(101)-oriented alpha-cristobalite SiO<sub>2</sub> with a silanol number of 4.9 OH/nm2 (all single silanols), reaction O-Ta(NMe2)4* + H2O + H2O → O-Ta(NMe2)3(OH)* + HNMe2 + H2O (co-reactant's ligand exchange; following O-H* + Ta(NMe2)5 → O-Ta(NMe2)4* + HNMe2; the grafted Ta is bonded to one O of the surface), simulation cell of area 1.63 nm² by RPBE//r2SCAN+rVV10 (remark: r2SCAN+rVV10 missed its lab check on barriers; a barrierless path may exist) => activation energy from the adsorbed state 0.83 eV, energy of the transition state with respect to the infinitely separated reactants 0.24 eV, reverse activation barrier E<sub>a</sub>,r with respect to the adsorbed products 0.81 eV, maximum rise in energy from any state to a later one on the full reaction and desorption profile 0.83 eV